Crystal & Symmetry & Case & Theory & Result & lab value \\
\hline
FeCoB & P4/mbm & - & DFT (r2SCAN) & density 7.84 g/cm³; energy above competing phases 47 meV/atom; cohesive energy 5.40 eV/atom; states at Fermi level 0.68 per eV per atom & - \\
CsNb2O4 & Pmc21 & - & DFT (r2SCAN) & density 5.60 g/cm³; energy above competing phases 22 meV/atom; cohesive energy 6.12 eV/atom; states at Fermi level 0.36 per eV per atom & - \\
BiSeBr & Pnma & - & r2SCAN+D4 & density 6.71 g/cm³; energy above competing phases -21 meV/atom & density 6.94 g/cm³ (298 K, X-ray) \\
Cs$_{4}$KBr$_{5}$ & Amm2 & - & r2SCAN+rVV10 & density 4.23 g/cm³; cohesive energy 3.17 eV/atom & - \\
Cs$_{2}$K$_{2}$NiO$_{4}$ & Pmmn & - & DFT (r2SCAN) & density 3.93 g/cm³; cohesive energy 3.34 eV/atom & - \\
InTeF$_{7}$ & P2$_{1}$ & - & r2SCAN+rVV10 & density 4.56 g/cm³; energy above competing phases 27 meV/atom; cohesive energy 3.76 eV/atom & - \\
Na$_{2}$ZnGeO$_{4}$ & Pc & treated as non-magnetic & DFT (r2SCAN) & density 3.89 g/cm³; cohesive energy 4.25 eV/atom & - \\
NaFePd2O6 & P21/m & - & r2SCAN+U & density 4.94 g/cm³ & - \\
Cu$_{2}$PdCl$_{4}$ & P4/mcc & - & r2SCAN+rVV10 & density 4.32 g/cm³; energy above competing phases 47 meV/atom; cohesive energy 3.21 eV/atom & - \\
ScN & Cmcm & - & DFT (PBE) & density 3.65 g/cm³; energy above competing phases 330 meV/atom; cohesive energy 6.27 eV/atom & ScN (phase not stated): density 4.21 g/cm³ (theoretical density, cubic); ScN (rock-salt, Fm-3m): cohesive energy 6.7 eV per atom \\
AcBr$_{3}$ & P6$_{3}$/m & - & DFT (r2SCAN) & density 5.66 g/cm³; energy above competing phases -429 meV/atom & density 5.85 g/cm³ (printed as specific gravity) \\
Na$_{2}$ZrN$_{2}$ & P$\bar{3}$m1 & - & vdW-DF-cx & density 3.21 g/cm³; energy above competing phases 107 meV/atom; states at Fermi level 0.26 per eV per atom & - \\
Cr$_{3}$Ir & Pm$\bar{3}$n & treated as non-magnetic & DFT (PBE) & density 11.55 g/cm³; cohesive energy 4.99 eV/atom; states at Fermi level 1.52 per eV per atom & - \\
C15 CaNi$_{2}$ & Fd$\bar{3}$m & - & DFT (r2SCAN) & density 5.80 g/cm³; energy above competing phases -4 meV/atom; cohesive energy 3.92 eV/atom; states at Fermi level 0.74 per eV per atom & - \\
GdLuFe$_{4}$ & R$\bar{3}$m & - & DFT (r2SCAN) & density 9.51 g/cm³; energy above competing phases 28 meV/atom; cohesive energy 4.53 eV/atom; states at Fermi level 0.79 per eV per atom & - \\
La$_{5}$MgPdSi$_{3}$ & Imm2 & - & DFT (r2SCAN) & density 5.62 g/cm³; energy above competing phases 58 meV/atom; cohesive energy 4.62 eV/atom; states at Fermi level 0.80 per eV per atom & - \\
PaIrIn & Pnma & no spin & DFT (r2SCAN) & density 13.86 g/cm³; cohesive energy 5.97 eV/atom; states at Fermi level 1.198 per eV per atom & - \\
LaNi$_{2}$PtB & Imma & - & DFT (r2SCAN) & density 9.80 g/cm³; energy above competing phases 43 meV/atom; cohesive energy 5.69 eV/atom; states at Fermi level 0.51 per eV per atom & - \\
ZrMn2Si2 & I4/mmm & - & DFT (r2SCAN) & density 5.90 g/cm³; energy above competing phases -2 meV/atom; cohesive energy 4.92 eV/atom; states at Fermi level 0.41 per eV per atom & - \\
Na$_{5}$PuO$_{6}$ & C2/m & - & DFT (r2SCAN) & density 4.95 g/cm³; energy above competing phases -79 meV/atom; cohesive energy 4.30 eV/atom & - \\
UMn2Si2 & I4/mmm & - & DFT (r2SCAN) & density 8.07 g/cm³; energy above competing phases -78 meV/atom; cohesive energy 4.73 eV/atom; states at Fermi level 0.38 per eV per atom & - \\
Ca$_{2}$MgBr$_{6}$ & P$\bar{3}$1m & - & r2SCAN+rVV10 & density 3.54 g/cm³; energy above competing phases 13 meV/atom; cohesive energy 3.76 eV/atom & - \\
ZrCl & R$\bar{3}$m & - & DFT (PBE) & density 4.09 g/cm³; energy above competing phases -43 meV/atom; cohesive energy 5.14 eV/atom; states at Fermi level 0.26 per eV per atom & - \\
CsGaBr$_{3}$ & Fm$\bar{3}$m & - & rev-vdW-DF2 & density 4.43 g/cm³; energy above competing phases 29 meV/atom & - \\
Zr5Pt3C & P63/mcm & - & DFT (r2SCAN) & density 10.93 g/cm³; cohesive energy 6.91 eV/atom; states at Fermi level 0.85 per eV per atom & - \\
CaUF6 & P-6 & - & DFT (r2SCAN) & density 5.67 g/cm³; cohesive energy 5.72 eV/atom & - \\
Ba$_{2}$OICl & C2/m & - & r2SCAN+rVV10 & density 4.71 g/cm³; energy above competing phases 10 meV/atom; cohesive energy 4.76 eV/atom & - \\
hcp CrH & - & - & DFT (PBE) & density 6.55 g/cm³; energy above competing phases -15 meV/atom; cohesive energy 3.21 eV/atom; states at Fermi level 0.53 per eV per atom & - \\
ZnCoSe2 & R3m & - & DFT (r2SCAN) & density 5.32 g/cm³; energy above competing phases 8 meV/atom; cohesive energy 3.38 eV/atom & - \\
Cu2B2O5 & P-1 & - & DFT (r2SCAN) & density 4.29 g/cm³; energy above competing phases 98 meV/atom; cohesive energy 5.52 eV/atom & - \\
La$_{2}$Lu$_{2}$TeSe$_{5}$ & Cm & - & optB86b-vdW & density 7.00 g/cm³ & - \\
KBe$_{2}$AsSe & I4mm & - & rev-vdW-DF2 & density 3.59 g/cm³; energy above competing phases -17 meV/atom & - \\